1. Mo2Te3Se (Pm): HSE06 calculated band gap with SOC 0.00 eV
2. Li6V5O12 (P1, no. 1): r2SCAN+U conduction-band density-of-states effective mass 2.3 m0, effective DOS Nc (T = 300 K) 8.9e+19 per cm³, separation between the lowest conduction band and the next one of the same spin 0.28 eV, energy of the opposite-spin conduction band minimum above the CBM 0.81 eV, valence-band hole effective mass 6.5 m0, valence-band density-of-states effective mass 4.3 m0
3. BaTaF7 (P2_1/m, no. 11): r2SCAN + SOC spin-orbit-induced spin splitting in the valence band 0.00 meV, linear-in-k valence-band spin-splitting parameter 0.00 eV Å, spin-splitting energy ΔE (CB) 0.00 meV, SOC-induced spin-splitting parameter α (conduction band) 0.00 eV Å
4. LaMg6Zn6 (Immm): r2SCAN n(La 5d) per atom summed over filled states 3.5, lanthanum 5d band centre (filled states only, Fermi level at zero) -1.65 eV, n(La 4f) per atom summed over filled states 0.1, lanthanum 4f band centre (filled states only, Fermi level at zero) -1.21 eV, n(Zn 3d) per atom summed over filled states 10, zinc 3d band centre (filled states only, Fermi level at zero) -7.58 eV
5. GaTiTaO6 (P4_2nm, no. 102): r2SCAN conduction-band density-of-states effective mass 1.4 m0, effective DOS Nc (T = 300 K) 3.9e+19 per cm³, energy separation between the two lowest conduction bands 0.45 eV, valence-band hole effective mass 1.8 m0, valence-band density-of-states effective mass 1.8 m0, valence-band effective DOS at room temperature 6.2e+19 per cm³
6. ZrPdAl5 (P4/mmm, no. 123): r2SCAN atomic volume 17 Å³/atom
7. Be2SnGeAs4 (I-4, no. 82): r2SCAN mean Bader effective charge QB of Be 1.57 e, mean Bader effective charge QB of Sn 0.80 e, mean Bader effective charge QB of Ge 0.51 e, mean Bader effective charge QB of As -1.11 e
8. Ba2Pd6PtSi (C2/m, no. 12): r2SCAN density of electronic states at εF 0.26 per eV per atom
9. K3Li2RuF9 (P-3m1): HSE06 calculated energy gap 2.4 eV
10. Fe4Ti2O9 (P1, no. 1): r2SCAN+U energy above the convex hull 35 meV/atom, crystal density 4.92 g/cm3
11. Sr7W4O19 (C2/m, no. 12): r2SCAN VB1–VB2 splitting 0.00 eV
12. SrAgIn (Imm2, no. 44): r2SCAN reflectivity for light of wavelength 450 nm 60 %, reflectivity for light of wavelength 550 nm 64 %, reflectivity for light of wavelength 633 nm 63 %, reflectivity for light of wavelength 650 nm 62 %